1. Co3B (space group Pnma), (001) surface, 10.9 Å film: r2SCAN+rVV10 (remark: doubtful: it includes the strain energy of another functional's geometry) surface energy 3.06 J/m2
2. nickel(311) (space group Fm-3m, #225), 9.4 Å film: GGA-PBE (remark: doubtful: it includes the strain energy of another functional's geometry) surface energy 2.27 J/m2; vs observed: Ni (Fm-3m): mean surface energy = 1.9 J/m² (at high temperature, weighted wire creep)
3. Sr2FeH6(111) (space group Fm-3m, #225), 8.6 Å film: GGA-PBEsol (remark: doubtful) surface energy 0.54 J/m2
4. alpha-PbO2-type GeO2 (space group Pbcn), (100) surface, 8.7 Å film: rigid-ion Morse (force field) surface energy 2.82 J/m2